Computed values

r2SCAN+rVV10 gives a Hf atom (in C6H18HfN3; bonded to 3 N, and to 2 O of the surface) of the adsorbed product of the step O-H* + HfCp(NMe2)3 → O-Hf(NMe2)3* + CpH on hydroxylated monoclinic HfO2(-111), with 2.3 terminal OH and 2.3 bridging OH per nm² (coverage 0.76 per nm²) (remark: the product may have lower forms) a minimum bond distance r$_{min}$(Hf–N) of 2.06 angstrom, a length of the longest hafnium–nitrogen bond of 2.19 angstrom, a shortest Hf(adsorbate)–O(surface) bond length of 1.92 angstrom, a length of the longest bond from hafnium to surface oxygen of 2.19 angstrom and a vertical offset Δz from the highest non-H atom of the pre-adsorption surface of 0.9 angstrom.

r2SCAN+rVV10 predicts that a Hf atom (in C4H12HfN2; bonded to 2 N, and to 3 N of the surface) of the adsorbed product of the step N-H* + N-Hf(NMe2)3* → (N)2Hf(NMe2)2* + HNMe2 (earlier: Hf(NMe2)4 binds at N-H and loses NMe2 as HNMe2) on β-Si$_{3}$N$_{4}$(0001) slab terminated by 6.0 NH$_{2}$ and 6.0 NH per square nanometer of surface (coverage 0.67 per nm²) (remark: the product may have lower forms) has a minimum bond distance r$_{min}$(Hf–N) of 2.04 angstrom, a length of the longest hafnium–nitrogen bond of 2.05 angstrom, a shortest Hf(adsorbate)–N(surface) bond length of 2.10 angstrom, a length of the longest bond from hafnium to surface nitrogen of 2.49 angstrom and a vertical offset Δz from the highest non-H atom of the pre-adsorption surface of 1.1 angstrom.